Computed values

We ran vdW-DF-cx on SrLaCu2Sb2 (space group P-3m1) and found that its volume is 25 Å³/atom. We ran MACE-MPA-0 (machine-learned potential) on Li$_{2}$Pd$_{3}$O$_{4}$ (space group Immm, No. 71) and found that its volume is 12 Å³/atom. When Ge$_{3}$Si$_{2}$C (space group P3m1, No. 156) is calculated with HSE, the volume is 18 Å³/atom. We ran r²SCAN+D3(BJ) on Y$_{2}$H$_{2}$Se$_{3}$S (space group Pm, No. 6) and found that its volume is 24 Å³/atom. We ran rVV10 on ZnGa$_{2}$SiO$_{6}$ (space group P$\bar{3}$m1, No. 164) and found that its volume is 11 Å³/atom. When LaNiAuGa (space group R3m, No. 160) is calculated with GGA-PBEsol, the volume is 20 Å³/atom. When wolframite-type GaTaO$_{4}$ (space group P2/c, No. 13) (-0.5% strain applied along the [100] axis) is calculated with MACE-MPA-0 (machine-learned potential), the volume is 11 Å³/atom. We ran SCAN+rVV10 on B$_{3}$N$_{2}$P (space group Imm2, No. 44) ((100) in-plane biaxial strain of -1%) and found that its volume is 8 Å³/atom. When RhScBr$_{6}$ (space group C2, No. 5) is calculated with HSE06+D3, the volume is 29 Å³/atom. We ran PET-MAD-S 1.6 (machine-learned potential) on SiSSe (space group I2$_{1}$2$_{1}$2$_{1}$, No. 24) and found that its volume is 24 Å³/atom. We ran CAM-B3LYP on CsRb2SbF6 (space group R3) and found that its volume is 22 Å³/atom. We ran DFT-LDA on Ir2CoAl3 (space group P-3m1) and found that its volume is 12 Å³/atom.